Q: What does HSE06 on r2SCAN+rVV10 geometries give for the antipolar Pbca phase of HfO₂ with 18.8% Ce substitution on the cation sublattice (zero external stress, random alloy modelled by one Hf₂₆Ce₆O₆₄ SQS) (remark: not checked against measurements)?
A: The highest filled level relative to the polar Pca21 phase's (aligned at the anions) is -0.09 eV and the lowest empty level relative to the polar Pca21 phase's (aligned at the anions) is 0.01 eV.

Task: estimate the r2SCAN meta-GGA result for substitutional N at the O site in low-density amorphous InGaZnO₄ (ρ = 5.24 g/cm³) (at an O position whose bonds measured 1.86 and 1.90 Å to Ga and 2.03 and 2.27 Å to Zn before the defect was created) (remark: a learned potential made the glass; not checked against measurements, and a related check on crystals missed; a single hole may be bound too weakly; one site in one model; includes a lasting rearrangement of the glass; the holes would rather be in the valence band).
Answer: transition level below conduction band (+1/0) 1.46 eV and transition level above valence band (+1/0) -0.11 eV

Q: What does HSE06 + Boltzmann transport with a constant relaxation time give for orthorhombic TlAuSb in Pna2₁, No. 33 (r²SCAN meta-GGA geometry, axes labelled b, a, c from longest to shortest) (remark: the same calculation in r2SCAN missed its lab check on Hall coefficients for a constant mean free path; without dispersion, so weakly bound layers or chains may lie too far apart; so anisotropic that a polycrystal's value can lie far from the mean)?
A: The ordinary weak-field Hall coefficient at 295 K (negative if electron-like) (field along a) is 31.9 ×10⁻¹⁰ m³/C, the ordinary weak-field Hall coefficient at 295 K (negative if electron-like) (field along b) is 23.4 ×10⁻¹⁰ m³/C, the ordinary weak-field Hall coefficient at 295 K (negative if electron-like) (field along c) is 23.7 ×10⁻¹⁰ m³/C and the ordinary weak-field Hall coefficient at 295 K (negative if electron-like) (averaged over directions) is 26.3 ×10⁻¹⁰ m³/C.

Task: estimate the HSE06 hybrid DFT result for a copper interstitial defect in silicon (minimum-energy configuration at every charge state) (remark: a charge isn't stable at this strain).
Answer: change in formation energy at +2% biaxial strain in the (001) plane (charge 0) -133 meV

Q: What does ωB97M(2)//PBE0-D3(BJ) give for the gas-phase reaction GeI4 + H2O → GeI3(OH) + HI (remark: not checked against measurements; the barrier from the reactants' complex may be much higher)?
A: The activation enthalpy at 298 K (one step, from separated reactants) is 103.3 kJ/mol.

Task: estimate the transition-state theory on RPBE-D3(0) on r2SCAN+rVV10 geometries result for one Cl2 molecule on free-standing monolayer h-BN with a ten-atom hole (two fused rings) whose 8 rim atoms each carry one H (the relaxed defect's two sides differ, and one is called the upper) (remark: not checked against measurements; the molecule can also react with the sheet; rough, by a factor of ten or more; no tunnelling).
Answer: log10 of the rate of crossing the barrier through the sheet in s⁻¹ (per opening, from the gas at 1 bar, 25 °C) 5.7 and log10 of the rate of crossing the barrier through the sheet in s⁻¹ (per opening, from the gas at 1 bar, 400 °C) 5.6

Q: What does r2SCAN+rVV10 give for an unsupported (100) nanosheet comprising 3 cationic layers of m-Hf₀.₅Zr₀.₅O₂ (P21/c) (Hf planes alternating with Zr planes, no capping or adsorbates) (remark: not checked against measurements; it may have no barrier to the lower form; only metastable)?
A: The mean bond length of O bound to 2 cations (at the face with the higher vacuum level) is 1.97 Å, the mean Bader charge of O bound to 2 cations (at the face with the higher vacuum level) is -1.21 e, the mean bond length of O bound to 4 cations (at the face with the higher vacuum level) is 2.26 Å and the mean Bader charge of O bound to 4 cations (at the face with the higher vacuum level) is -1.37 e.

Task: estimate the ωB97M-V//ωB97X-D3(BJ) result for the gas-phase dissociation PHMe2⁺ → PHMe + CH3⁺ (remark: not checked against measurements).
Answer: dissociation energy at 0 K 4.56 eV

Q: What does r2SCAN-D4//ωB97X-D3(BJ) give for the gas-phase dissociative ionization e⁻ + TaHF → TaH + F⁺ + 2 e⁻ (remark: not checked against measurements; includes a large, rough spin-orbit shift; a ground state's spin is unsure)?
A: The thermochemical threshold energy at 0 K is 24.04 eV.

Q: What does RPBE//rev-vdW-DF2 give for the surface reaction CH₃CHCH₂* → CH₂CHCH₂* + H* on the Si-terminated IrSi(011) surface (axes b < a < c) (remark: not checked against measurements)?
A: The reaction energy (each species adsorbed separately) is -0.10 eV.

Task: estimate the r2SCAN+rVV10 result for the ligand transfer F* + SiCl2(CH3)2 → Cl* + SiFCl(CH3)2, which hands Cl to a top Zr atom (originally bonded to 5 F and 3 O) on F-covered monoclinic ZrO₂(1̄11), 18.0 F atoms/nm² (1.33 nm² supercell) (remark: the starting site has a lower form; the surface is metastable, as it has a lower form).
Answer: Bader charge of the reacting Zr atom at the transition state 2.75 e, Bader charge of the reacting F atom at the transition state -0.83 e, Bader charge of the reacting Si atom at the transition state 2.95 e and Bader charge of the reacting Cl atom at the transition state -0.62 e

Task: estimate the DFT (PBEsol) result for cleavage through a sheet of Sc on Co sites in the (0001) plane of hexagonal cobalt in P6₃/mmc, No. 194 (Γ_Sc = 4.78 nm⁻² (1 per 4 primitive 2D cells), cell charge q = 0, cleaved between atomic planes spaced by 1.98 Å).
Answer: rigid separation energy (at a rigid opening of 0.25 Å) 0.360 J/m², rigid separation energy (at a rigid opening of 0.45 Å) 0.936 J/m², rigid separation energy (at a rigid opening of 0.56 Å) 1.288 J/m², rigid separation energy (at a rigid opening of 0.65 Å) 1.577 J/m², rigid separation energy (at a rigid opening of 0.9 Å) 2.329 J/m² and rigid separation energy (at a rigid opening of 1.4 Å) 3.467 J/m²